Simulation summary

N-type carriers in Li3SmBi2 (No. 164) was studied in r2SCAN with spin–orbit coupling (remark: The undoped crystal's own electrons and holes change the coefficient by 10 μV/K or more up to 10²¹ per cm³ at 300 K, up to 10²¹ at 600 K and up to 10²¹ at 900 K, and the second set's often at heavier doping and lower temperature too. Those values hang on the overlap, and on giving electrons and holes the same relaxation time. r2SCAN can close a real gap. In the DFT code and without spin-orbit coupling, HSE06 gives these bands no gap), where its peak thermoelectric power factor per relaxation time at 300 K equals 8.3 ×10¹⁰ W/(m K² s), its peak thermoelectric power factor per relaxation time at 600 K equals 24 ×10¹⁰ W/(m K² s) and its peak thermoelectric power factor per relaxation time at 900 K equals 39 ×10¹⁰ W/(m K² s).
Positive charge carriers (holes) in Zr2TiNi4Sb4 (No. 121) was studied in r2SCAN with spin–orbit coupling (remark: The undoped crystal's own electrons and holes change the coefficient by 10 μV/K or more up to 10¹⁸ per cm³ at 600 K and up to 10¹⁹ at 900 K, and the second set's often at heavier doping and lower temperature too. Those values, of which some even have their sign reversed, hang on the gap, and on giving electrons and holes the same relaxation time. HSE06 gives these bands a gap of 0.69 eV), where its peak thermoelectric power factor per relaxation time at 300 K equals 11 ×10¹⁰ W/(m K² s), its peak thermoelectric power factor per relaxation time at 600 K equals 30 ×10¹⁰ W/(m K² s) and its peak thermoelectric power factor per relaxation time at 900 K equals 44 ×10¹⁰ W/(m K² s).